Compound & Symmetry & Case & Method & Result \\
\hline
Ga$_2$CuTe$_4$ & Aem2, orthorhombic & - & hybrid DFT (HSE06) & density of states within about 0.4 eV of the Fermi energy 0.390 states/eV per atom \\
Bi$_4$CrTe$_7$ & C2/m, monoclinic & -1.6% equibiaxial strain in (010) & DFT (r2SCAN) & density of states within about 0.4 eV of the Fermi energy 0.172 states/eV per atom; spin polarisation of the electronic states near the Fermi level 81.16 %; maximum site-projected spin moment 3.810 μB; E$_{strained}$ − E$_{unstrained}$ 2.867 meV atom⁻¹; mean in-plane stress σ$_∥$ (positive = tensile) -0.860 GPa \\
InAu$_3$Sb$_2$ & Cmcm, orthorhombic & - & N12 & density of states within about 0.4 eV of the Fermi energy 0.375 states/eV per atom \\
Fe$_6$W$_2$SiGe$_3$ & I4mm, tetragonal & +2.4% equibiaxial strain in (001) & MVS & density of states within about 0.4 eV of the Fermi energy 0.689 states/eV per atom \\
MoW$_2$NbS$_8$ & P3m1, trigonal & -2.4% uniaxial strain parallel to [1$\bar{1}$00] & rVV10 & density of states within about 0.4 eV of the Fermi energy 0.209 states/eV per atom; E$_{strained}$ − E$_{unstrained}$ 6.485 meV atom⁻¹; σ$_{uniaxial}$ (tensile > 0) -4.661 GPa \\
WVSi4C6 & P3m1 & - & DFT (r2SCAN) & density of states within about 0.4 eV of the Fermi energy 0.310 states/eV per atom \\
TaB$_{12}$ & Fm$\bar{3}$m, cubic & - & DFT (PBEsol) & density of states within about 0.4 eV of the Fermi energy 0.124 states/eV per atom; Voigt–Reuss–Hill shear modulus 176.8 GPa; aggregate Young's modulus Y (VRH) 429.5 GPa; elastic stiffness c11 393.9 GPa; elastic stiffness c12 179.2 GPa; elastic stiffness c44 247.0 GPa \\
HgMn$_4$O$_5$ & I4/m, tetragonal & ferromagnetic (001) planes stacked antiferromagnetically & DFT (PBEsol) & density of states within about 0.4 eV of the Fermi energy 0.297 states/eV per atom; maximum site-projected spin moment 4.188 μB; energy relative to the FM-initialized state -93.65 meV per Mn atom \\
Ta6Te & C2/c & - & r2SCAN+SOC & density of states within about 0.4 eV of the Fermi energy 0.612 states/eV per atom \\
GaAlSc$_6$O & I$\bar{4}$m2, tetragonal & - & optB88-vdW & density of states within about 0.4 eV of the Fermi energy 1.011 states/eV per atom \\
PtTeO & P4/mmm, tetragonal & - & DFT (r2SCAN) & density of states within about 0.4 eV of the Fermi energy 0.479 states/eV per atom; Voigt–Reuss–Hill shear modulus 46.07 GPa; aggregate Young's modulus Y (VRH) 124.6 GPa; Poisson's ratio (Hill) 0.352; longitudinal wave velocity of the polycrystalline aggregate 4.327 km/s; transverse sound velocity v$_t$ of the polycrystalline aggregate 2.066 km/s \\
Ga$_6$Zn$_6$Fe & C2/m, monoclinic & - & DFT (LDA) & density of states within about 0.4 eV of the Fermi energy 0.468 states/eV per atom; spin polarisation of the electronic states near the Fermi level -7.77 %; maximum site-projected spin moment 0.327 μB \\